Calculated properties

We ran MACE-MPA-0 (machine-learned potential) on MoCr<sub>3</sub>Ti<sub>2</sub> [R-3m, No. 166] and found that its enthalpy of formation is -0.03 eV/atom.
We ran LDA on Ga<sub>2</sub>MgTe<sub>4</sub> [R-3m, No. 166] and found that its enthalpy of formation is -0.41 eV/atom.
We ran vdW-DF-cx on Ti<sub>3</sub>Ta<sub>2</sub>C<sub>2</sub>N<sub>3</sub> [P-6m2, No. 187] and found that its enthalpy of formation is -1.03 eV/atom.
When RuB [Immm, No. 71] is calculated with RPA@r2SCAN, the enthalpy of formation is -0.28 eV/atom.
We ran vdW-DF-cx on K2RbBiF6 [R3] and found that its enthalpy of formation is -2.92 eV/atom.
When Ti<sub>7</sub>ZrC<sub>2</sub>N<sub>2</sub> [Imm2, No. 44] is calculated with r2SCAN, the enthalpy of formation is -1.10 eV/atom.
We ran HSE06 on TiMo4 [R-3m] and found that its enthalpy of formation is -0.13 eV/atom.
We ran PBEsol on BaMn2Sb2O [P4/mmm] and found that its enthalpy of formation is -0.74 eV/atom.
When In<sub>2</sub>Ga<sub>3</sub>As<sub>4</sub>Sb [Imm2, No. 44] is calculated with PBEsol, the enthalpy of formation is -0.20 eV/atom.
When Sr2CdO3 [Immm] is calculated with r2SCAN, the enthalpy of formation is -2.29 eV/atom.
We ran revTPSS on BaCu2Ga2 [I4/mmm] (remark: doubtful: it includes the strain energy of another functional's geometry) and found that its enthalpy of formation is -0.16 eV/atom.
We ran r2SCAN+D3(BJ) on TiTaCSe2 [P3m1] and found that its enthalpy of formation is -1.03 eV/atom.